Relaxed structures from a DFT study of the Si vacancy at the C core of the Lomer edge dislocation in SiC (F-43m)

They can include metastable forms and reference structures, such as a clean host or a free molecule. Learned potentials proposed many of the starting structures, and made any amorphous part.

The defect in the dipole's cell (C280Si279), relaxed in r2SCAN:
559
Lattice="15.3561 -15.482 -1.5404 15.3562 15.482 1.5401 0 0 12.3218" pbc="T T T"
Si 15.25 -13.825 0.001
C 13.816 -12.671 0.001
C 16.927 -12.73 0.001
Si 15.726 -9.406 0.001
Si 18.815 -9.446 0
Si 12.707 -9.34 0.001
Si 9.716 -9.19 0
C 20.424 -8.356 0
C 14.251 -8.279 0.001
C 17.298 -8.31 0.001
C 8.181 -8.177 0
C 11.258 -8.204 0
Si 6.647 -5.153 0
Si 9.726 -5.154 0
Si 12.733 -5.069 0.001
Si 15.731 -4.99 0.001
Si 18.824 -4.946 0.001
Si 21.97 -4.879 0
Si 25.122 -4.883 0
C 8.187 -4.17 0
C 5.177 -4.052 0.001
C 11.197 -4.053 0.001
C 14.165 -3.905 0.001
C 17.218 -3.86 0.001
C 20.347 -3.786 0.002
C 26.75 -3.797 -0.001
C 23.548 -3.694 0
Si 7.037 -1.033 0.001
Si 9.34 -1.034 0
Si 4.171 -0.673 0.002
Si 12.208 -0.674 0.001
Si 1.117 -0.581 0.002
Si 15.268 -0.579 0.002
Si 18.386 -0.506 0.005
Si 28.729 -0.52 0.002
Si 25.559 -0.359 0.021
Si 21.596 -0.322 0.024
C 24.437 1.118 0.14
C 15.052 -14.91 1.542
Si 14.029 -11.583 1.534
Si 17.098 -11.637 1.54
C 18.742 -10.565 1.54
C 15.631 -10.501 1.538
C 12.61 -10.42 1.518
Si 8.184 -7.169 1.542
Si 11.266 -7.184 1.539
Si 14.275 -7.204 1.538
Si 17.318 -7.196 1.54
Si 20.432 -7.206 1.54
Si 23.543 -7.21 1.54
C 6.638 -6.167 1.542
C 9.732 -6.169 1.541
C 12.772 -6.118 1.541
C 15.78 -6.088 1.54
C 18.864 -6.076 1.54
C 21.988 -6.038 1.54
Si 8.188 -3.168 1.541
Si 5.25 -3.01 1.541
Si 11.127 -3.011 1.541
Si 14.047 -2.819 1.541
Si 17.108 -2.754 1.541
Si 20.274 -2.655 1.54
Si 26.835 -2.675 1.54
Si 23.557 -2.537 1.54
C 6.772 -2.043 1.541
C 9.605 -2.044 1.54
C 3.927 -1.755 1.541
C 12.452 -1.756 1.541
C 15.475 -1.669 1.541
C 18.576 -1.608 1.54
C 28.529 -1.617 1.541
C 21.797 -1.468 1.54
C 25.329 -1.494 1.54
Si 6.222 1.438 1.541
Si 10.154 1.436 1.541
Si 3.019 1.599 1.541
Si 13.354 1.598 1.541
Si 16.477 1.662 1.541
Si 27.499 1.729 1.541
Si 19.589 1.771 1.541
C 24.725 1.905 1.538
Si 22.704 2.255 1.539
C 8.185 2.412 1.541
C 4.761 2.656 1.541
C 11.61 2.655 1.541
C 14.798 2.754 1.541
C 17.898 2.824 1.541
C 26.051 2.883 1.54
C 20.899 3.046 1.541
Si 6.617 5.943 1.541
Si 9.754 5.943 1.541
Si 12.909 6.037 1.541
Si 15.992 6.082 1.541
Si 18.998 6.164 1.541
Si 21.99 6.308 1.54
C 8.186 7.107 1.54
C 11.302 7.125 1.54
C 14.423 7.174 1.54
C 17.459 7.218 1.541
C 20.452 7.293 1.54
Si 18.995 10.416 1.541
Si 12.912 10.53 1.54
Si 16 10.493 1.541
C 14.516 11.619 1.54
C 17.565 11.579 1.541
C 24.437 1.118 2.938
Si 26.392 4.025 3.045
Si 23.498 4.316 3.046
Si 15.303 -13.823 3.081
C 13.903 -12.66 3.082
C 16.957 -12.727 3.082
Si 15.731 -9.406 3.077
Si 18.818 -9.445 3.08
Si 12.709 -9.347 3.066
Si 9.71 -9.216 3.074
C 20.426 -8.356 3.08
C 14.253 -8.282 3.072
C 17.301 -8.31 3.079
C 8.185 -8.188 3.08
C 11.253 -8.22 3.07
Si 6.648 -5.154 3.083
Si 9.726 -5.155 3.082
Si 12.734 -5.071 3.08
Si 15.731 -4.991 3.079
Si 18.825 -4.946 3.079
Si 21.97 -4.879 3.08
Si 25.122 -4.883 3.081
C 8.188 -4.171 3.082
C 5.178 -4.053 3.082
C 11.198 -4.054 3.081
C 14.165 -3.906 3.081
C 17.218 -3.86 3.079
C 20.347 -3.786 3.078
C 26.75 -3.797 3.081
C 23.548 -3.694 3.08
Si 7.038 -1.032 3.081
Si 9.34 -1.033 3.08
Si 4.171 -0.673 3.081
Si 12.208 -0.674 3.081
Si 1.117 -0.581 3.08
Si 15.268 -0.579 3.08
Si 18.386 -0.506 3.076
Si 28.729 -0.52 3.079
Si 25.558 -0.359 3.059
Si 21.595 -0.322 3.056
C 5.891 0.38 3.081
C 10.486 0.378 3.081
C 2.788 0.516 3.082
C 13.591 0.515 3.081
C 16.69 0.576 3.081
C 19.808 0.675 3.081
C 27.314 0.651 3.087
C 22.809 1.108 3.066
Si 8.186 3.577 3.081
Si 4.895 3.761 3.081
Si 11.476 3.76 3.081
Si 14.624 3.847 3.08
Si 17.682 3.912 3.077
Si 20.629 4.091 3.062
C 6.589 4.781 3.081
C 9.781 4.781 3.081
C 12.981 4.918 3.08
C 16.084 4.988 3.079
C 19.072 5.105 3.076
C 21.998 5.299 3.072
C 25.039 5.256 3.05
Si 11.298 8.275 3.081
Si 14.409 8.287 3.081
Si 17.446 8.287 3.081
Si 20.456 8.306 3.083
C 9.744 9.442 3.081
C 12.866 9.403 3.081
C 15.945 9.399 3.081
C 18.952 9.371 3.083
Si 14.634 12.721 3.081
Si 17.688 12.663 3.082
C 16.263 13.812 3.081
C 15.061 -14.908 4.622
Si 14.066 -11.57 4.62
Si 17.116 -11.634 4.621
C 18.753 -10.562 4.621
C 15.655 -10.493 4.621
C 12.668 -10.381 4.619
Si 8.188 -7.178 4.623
Si 11.265 -7.194 4.617
Si 14.277 -7.206 4.616
Si 17.32 -7.196 4.619
Si 20.433 -7.205 4.62
Si 23.543 -7.21 4.621
C 6.641 -6.172 4.622
C 9.734 -6.174 4.62
C 12.771 -6.124 4.618
C 15.78 -6.089 4.618
C 18.865 -6.075 4.619
C 21.988 -6.037 4.62
Si 8.188 -3.168 4.621
Si 5.25 -3.01 4.621
Si 11.127 -3.012 4.621
Si 14.045 -2.821 4.621
Si 17.104 -2.756 4.619
Si 20.27 -2.653 4.613
Si 26.828 -2.665 4.617
Si 23.55 -2.531 4.617
C 6.772 -2.043 4.621
C 9.605 -2.044 4.621
C 3.927 -1.754 4.622
C 12.45 -1.756 4.621
C 15.471 -1.67 4.62
C 18.57 -1.607 4.618
C 28.526 -1.615 4.621
C 21.792 -1.458 4.607
C 25.311 -1.475 4.611
Si 6.229 1.438 4.621
Si 10.147 1.437 4.621
Si 3.039 1.599 4.621
Si 13.338 1.598 4.621
Si 16.433 1.661 4.621
Si 27.64 1.747 4.62
Si 19.459 1.759 4.617
Si 22.271 2.082 4.61
Si 24.841 2.081 4.551
C 8.186 2.41 4.621
C 4.772 2.656 4.621
C 11.603 2.655 4.621
C 14.774 2.756 4.621
C 17.831 2.828 4.62
C 26.381 3.041 4.622
C 20.718 3.051 4.612
C 23.551 3.326 4.579
Si 6.618 5.944 4.621
Si 9.754 5.943 4.621
Si 12.909 6.037 4.621
Si 15.992 6.082 4.62
Si 19.001 6.159 4.618
Si 22.003 6.286 4.626
C 8.186 7.107 4.621
C 11.302 7.125 4.621
C 14.424 7.174 4.621
C 17.462 7.216 4.62
C 20.462 7.28 4.621
Si 18.996 10.416 4.623
Si 12.912 10.53 4.622
Si 16 10.492 4.622
C 14.517 11.619 4.622
C 17.566 11.578 4.622
C 24.354 1.073 6.126
Si 23.546 4.284 6.149
Si 15.308 -13.822 6.162
C 13.909 -12.656 6.162
C 16.962 -12.726 6.162
Si 15.742 -9.4 6.162
Si 18.823 -9.443 6.162
Si 12.732 -9.326 6.161
Si 9.726 -9.212 6.161
C 20.429 -8.354 6.161
C 14.269 -8.27 6.162
C 17.308 -8.306 6.162
C 8.188 -8.195 6.161
C 11.265 -8.213 6.161
Si 6.649 -5.155 6.161
Si 9.727 -5.158 6.161
Si 12.732 -5.076 6.161
Si 15.729 -4.994 6.161
Si 18.823 -4.946 6.159
Si 21.968 -4.878 6.16
Si 25.12 -4.88 6.161
C 8.189 -4.173 6.161
C 5.178 -4.054 6.161
C 11.198 -4.056 6.161
C 14.163 -3.91 6.161
C 17.215 -3.862 6.16
C 20.345 -3.784 6.157
C 26.746 -3.79 6.16
C 23.545 -3.691 6.159
Si 7.038 -1.033 6.161
Si 9.339 -1.034 6.161
Si 4.174 -0.673 6.162
Si 12.203 -0.675 6.161
Si 1.12 -0.582 6.162
Si 15.256 -0.582 6.161
Si 18.362 -0.514 6.16
Si 28.727 -0.519 6.161
Si 21.557 -0.359 6.156
Si 25.531 -0.364 6.151
C 5.894 0.38 6.162
C 10.482 0.379 6.162
C 2.793 0.516 6.162
C 13.582 0.516 6.162
C 16.671 0.576 6.161
C 19.768 0.676 6.161
C 27.32 0.669 6.162
C 22.725 1.078 6.158
Si 8.187 3.577 6.161
Si 4.902 3.762 6.161
Si 11.472 3.761 6.161
Si 14.615 3.849 6.161
Si 17.665 3.916 6.16
Si 20.614 4.097 6.156
Si 26.474 4.09 6.158
C 6.593 4.782 6.162
C 9.78 4.781 6.161
C 12.977 4.92 6.161
C 16.074 4.991 6.161
C 19.061 5.107 6.16
C 22.019 5.267 6.155
C 25.071 5.265 6.155
Si 11.298 8.275 6.162
Si 14.409 8.287 6.162
Si 17.448 8.285 6.161
Si 20.46 8.299 6.163
C 9.744 9.443 6.162
C 12.866 9.404 6.162
C 15.947 9.398 6.161
C 18.955 9.366 6.162
Si 14.633 12.722 6.162
Si 17.688 12.664 6.162
C 16.263 13.813 6.161
C 15.061 -14.908 7.701
Si 14.066 -11.57 7.703
Si 17.115 -11.633 7.702
C 18.753 -10.562 7.702
C 15.655 -10.493 7.702
C 12.668 -10.381 7.704
Si 8.188 -7.178 7.699
Si 11.265 -7.194 7.705
Si 14.277 -7.206 7.707
Si 17.32 -7.194 7.703
Si 20.433 -7.204 7.702
Si 23.543 -7.209 7.702
C 6.641 -6.172 7.7
C 9.734 -6.174 7.702
C 12.771 -6.124 7.705
C 15.78 -6.088 7.705
C 18.866 -6.073 7.702
C 21.987 -6.035 7.702
Si 8.188 -3.168 7.7
Si 5.25 -3.01 7.701
Si 11.126 -3.012 7.701
Si 14.043 -2.822 7.701
Si 17.099 -2.759 7.701
Si 20.261 -2.663 7.701
Si 26.827 -2.665 7.701
Si 23.544 -2.536 7.701
C 6.772 -2.043 7.701
C 9.605 -2.044 7.7
C 3.927 -1.755 7.702
C 12.448 -1.757 7.701
C 15.467 -1.671 7.701
C 18.563 -1.611 7.701
C 28.525 -1.614 7.701
C 21.776 -1.474 7.701
C 25.31 -1.473 7.701
Si 6.231 1.438 7.702
Si 10.145 1.437 7.702
Si 3.042 1.599 7.702
Si 13.333 1.598 7.702
Si 16.424 1.662 7.702
Si 19.443 1.759 7.701
Si 27.644 1.753 7.702
Si 22.255 2.086 7.7
Si 24.831 2.082 7.7
C 8.187 2.41 7.702
C 4.775 2.656 7.702
C 11.6 2.656 7.702
C 14.769 2.757 7.702
C 17.821 2.83 7.702
C 26.382 3.044 7.702
C 20.704 3.051 7.701
C 23.545 3.322 7.698
Si 6.62 5.944 7.702
Si 9.754 5.943 7.702
Si 12.907 6.038 7.702
Si 15.989 6.083 7.702
Si 18.999 6.16 7.702
Si 22.006 6.272 7.701
C 8.187 7.108 7.702
C 11.301 7.126 7.702
C 14.422 7.175 7.702
C 17.46 7.216 7.702
C 20.466 7.273 7.701
Si 18.997 10.414 7.701
Si 12.91 10.533 7.701
Si 16 10.492 7.702
C 14.516 11.62 7.702
C 17.566 11.578 7.702
Si 15.303 -13.823 9.242
C 13.903 -12.66 9.241
C 16.957 -12.727 9.242
Si 15.731 -9.406 9.246
Si 18.818 -9.445 9.243
Si 9.71 -9.217 9.248
C 20.425 -8.355 9.242
C 17.301 -8.309 9.244
C 8.185 -8.189 9.242
Si 6.648 -5.154 9.239
Si 9.726 -5.155 9.24
Si 12.733 -5.071 9.242
Si 15.73 -4.99 9.244
Si 18.823 -4.945 9.244
Si 21.968 -4.878 9.243
Si 25.12 -4.88 9.242
C 8.187 -4.171 9.24
C 5.177 -4.052 9.241
C 11.197 -4.054 9.241
C 14.164 -3.906 9.242
C 17.216 -3.86 9.244
C 20.345 -3.783 9.245
C 26.745 -3.79 9.242
C 23.545 -3.691 9.243
Si 7.038 -1.034 9.241
Si 9.339 -1.035 9.241
Si 4.173 -0.674 9.242
Si 12.203 -0.675 9.242
Si 1.12 -0.583 9.242
Si 15.256 -0.582 9.242
Si 18.362 -0.514 9.242
Si 28.727 -0.519 9.242
Si 21.557 -0.359 9.245
Si 25.531 -0.364 9.25
C 5.894 0.38 9.242
C 10.482 0.379 9.242
C 2.793 0.516 9.242
C 13.582 0.516 9.242
C 16.671 0.576 9.242
C 19.768 0.675 9.242
C 27.32 0.669 9.242
C 22.725 1.078 9.241
Si 8.187 3.577 9.242
Si 4.902 3.762 9.242
Si 11.472 3.761 9.242
Si 14.615 3.849 9.242
Si 17.665 3.916 9.243
Si 20.614 4.096 9.247
Si 26.474 4.091 9.245
Si 23.547 4.284 9.249
C 6.593 4.782 9.242
C 9.78 4.781 9.242
C 12.977 4.92 9.242
C 16.074 4.991 9.242
C 19.061 5.107 9.244
C 22.019 5.267 9.246
C 25.071 5.265 9.246
Si 11.297 8.276 9.242
Si 14.409 8.287 9.242
Si 17.448 8.285 9.242
Si 20.46 8.299 9.239
C 9.743 9.445 9.242
C 12.865 9.405 9.242
C 15.946 9.398 9.242
C 18.955 9.367 9.241
Si 14.632 12.722 9.242
Si 17.688 12.663 9.241
C 16.263 13.812 9.242
Si 12.708 -9.347 9.257
C 14.253 -8.282 9.251
C 11.253 -8.22 9.252
C 24.354 1.073 9.273
C 15.052 -14.91 10.781
Si 14.029 -11.583 10.789
Si 17.097 -11.637 10.783
C 18.742 -10.565 10.783
C 15.631 -10.501 10.785
C 12.61 -10.42 10.805
Si 8.184 -7.169 10.78
Si 11.265 -7.184 10.783
Si 14.275 -7.204 10.785
Si 17.318 -7.196 10.783
Si 20.431 -7.205 10.783
Si 23.542 -7.21 10.782
C 6.638 -6.167 10.78
C 9.732 -6.168 10.781
C 12.771 -6.118 10.782
C 15.779 -6.087 10.784
C 18.864 -6.075 10.783
C 21.987 -6.037 10.782
Si 8.188 -3.168 10.781
Si 5.249 -3.01 10.782
Si 11.127 -3.011 10.782
Si 14.045 -2.819 10.783
Si 17.105 -2.755 10.784
Si 20.271 -2.653 10.789
Si 26.828 -2.665 10.785
Si 23.55 -2.531 10.785
C 6.771 -2.043 10.782
C 9.605 -2.044 10.782
C 3.927 -1.755 10.783
C 12.45 -1.756 10.782
C 15.472 -1.669 10.783
C 18.571 -1.606 10.785
C 28.526 -1.615 10.782
C 21.792 -1.458 10.794
C 25.311 -1.475 10.79
Si 6.229 1.438 10.783
Si 10.147 1.437 10.783
Si 3.039 1.599 10.783
Si 13.338 1.598 10.783
Si 16.433 1.661 10.783
Si 27.64 1.747 10.784
Si 19.459 1.758 10.785
Si 22.271 2.082 10.79
Si 24.841 2.081 10.848
C 8.186 2.41 10.783
C 4.772 2.656 10.782
C 11.603 2.655 10.782
C 14.775 2.756 10.782
C 17.831 2.828 10.783
C 26.381 3.042 10.781
C 20.718 3.051 10.79
C 23.551 3.326 10.817
Si 6.618 5.944 10.783
Si 9.754 5.943 10.782
Si 12.909 6.037 10.783
Si 15.992 6.082 10.784
Si 19.001 6.159 10.785
Si 22.003 6.285 10.775
C 8.186 7.108 10.782
C 11.302 7.126 10.782
C 14.423 7.174 10.783
C 17.462 7.216 10.784
C 20.462 7.28 10.781
Si 18.995 10.416 10.781
Si 12.909 10.533 10.782
Si 15.999 10.493 10.782
C 14.515 11.62 10.782
C 17.565 11.579 10.782
C 5.891 0.379 12.323
C 10.486 0.378 12.322
C 2.788 0.516 12.323
C 13.591 0.515 12.322
C 16.691 0.576 12.322
C 19.809 0.676 12.322
C 27.315 0.651 12.316
C 22.809 1.108 12.334
Si 8.185 3.577 12.323
Si 4.894 3.761 12.323
Si 11.476 3.76 12.323
Si 14.624 3.847 12.324
Si 17.682 3.912 12.327
Si 20.629 4.091 12.341
C 6.589 4.781 12.323
C 9.781 4.78 12.323
C 12.981 4.918 12.323
C 16.084 4.988 12.324
C 19.072 5.105 12.327
C 21.999 5.298 12.329
Si 11.297 8.275 12.322
Si 14.409 8.287 12.322
Si 17.446 8.287 12.322
Si 20.456 8.306 12.319
C 9.743 9.443 12.322
C 12.866 9.404 12.321
C 15.945 9.399 12.322
C 18.952 9.371 12.321
Si 14.632 12.722 12.322
Si 17.688 12.664 12.323
C 16.263 13.813 12.323
Si 26.392 4.026 12.357
Si 23.497 4.314 12.35
C 25.038 5.256 12.352
